DFT results

optB88-vdW//rev-vdW-DF2 predicts that the reaction TiF$_{4}$* → TiF$_{3}$* + F* on Al-terminated Al$_{3}$Ti(110) precovered with 15.0 F per nm² (slab area 1.4 × 10⁻¹⁴ cm² per cell) (remark: the same calculation in rev-vdW-DF2 missed its lab check on clean surfaces' barriers; the layer has a lower arrangement that the search missed; the surface itself rearranges; the layer rearranges into a higher form than its reference, and a lower one may exist; may include a further rebuilding of the surface; a lower path, on which other bonds change too, may exist; only an estimate, as no saddle converged; it binds differently on the clean surface) has an energy of the transition state less that on the clean surface, both relative to the gas of 3.33 eV.

HSE06 predicts that the V$_{\mathrm{In}}$–Si$_{\mathrm{In}}$ pair in zinc-blende indium(III) phosphide in F$\bar{4}$3m (charge -1, spin 1/2, about C1 symmetry, nucleus: P with 3 In at 2.51 to 2.53 Å, 3.95 Å from the atom with the most spin) (remark: the isotropic part lacks core polarization) has an isotropic ³¹P hyperfine coupling a of 69.4 MHz and an axial ³¹P hyperfine coupling b (A∥ = a + 2b) of 8.13 MHz.

HSE06 gives Sn on Ga's site with added H near the interface of amorphous SiO2 on β-Ga2O3(-201) (2.6 Å into the β-Ga2O3 from interface 1) (remark: one site in one model; a metastable level; its depth differs with its charge; this method missed its lab check) a transition level above valence band of β-Ga2O3 (+2/+1) of 3.74 eV.

DD-r2SCAN predicts that Te on O's site in wurtzite ZnO in P63mc (net spin 0 μB at charge +4 and 1 μB at charge +3, in a metastable form at charge +3) (remark: the same atoms are lower as another defect; a lower electronic state was found; one charge is never the lowest (negative U); an unsure charge correction; such values missed their lab check) has a vertical emission energy if radiative (electron capture at charge +4) of 1.18 eV and a vertical photoionization energy (hole release from charge +4) of 2.17 eV.

HSE06+D3(BJ) gives a near-interface oxygen interstitial in a-HfO$_{2}$/ML-WSe$_{2}$ (0.1 Å into the monolayer WSe2 from interface 1, bonded to 1 Hf + 1 Se at charge 0, bonded to 3 Hf at charge -2, Fermi level at the VBM of monolayer WSe2, against O2 molecules) (remark: one site in one model; the defect moves or rebonds away from this site; not converged with the cell's size; its depth differs with its charge; not checked against measurements) a formation energy (charge -2) of -1.01 eV.

HISS predicts that As on O's site in monoclinic ZrO2 in P21/c (on the O site with 4 Zr neighbours at a mean 2.21 Å, net spin 0 μB at charge +5 and 1 μB at charge +4, in a metastable form at charge +5) (remark: it has rearranged away from the named sites; one charge is never the lowest (negative U); an unsure charge correction; one vibration describes it poorly; such values missed their lab check) has a Huang Rhys factor (charge +5, from the geometry of charge +4) of 59, an effective phonon energy (charge +5, along the +5/+4 configuration coordinate) of 28 meV, a Huang Rhys factor (charge +4, from the geometry of charge +5) of 110 and an effective phonon energy (charge +4, along the +5/+4 configuration coordinate) of 25 meV.

RPBE gives a near-interface Ge dangling bond with three Ge back-bonds at GeO$_{2}$/Ge(001) (1.5 Å into the Ge from interface 2, total charge 0, reaction: Ge• + HF → Ge-F + H) (remark: one path at one site in one model; the released atom ends up bonded, not free; not checked against measurements) an energy of the initial state relative to the neutral dangling bond alone and HF in the gas of 0.31 eV, an energy of the transition state relative to the neutral dangling bond alone and HF in the gas of 1.72 eV and an energy of the final state relative to the neutral dangling bond alone and HF in the gas of 1.40 eV.

r2SCAN molecular dynamics gives the recoil ejection of Ru from the surface of clean Ru(0001) surface after addition of 5.3 O/nm² (kick along the outward normal to Ru, 9 Ru-Ru and 2 Ru-O bonds to the surface, 1.21 Å below the highest atom, 0.76 nm² cell at 0 K, one trajectory at 11.19 eV recoil) a rise of the Ru (at 111.2 fs) of 3.52 Å, a rise of the Ru (at 144.2 fs) of 4.03 Å and a rise of the Ru (at 186.2 fs) of 4.52 Å.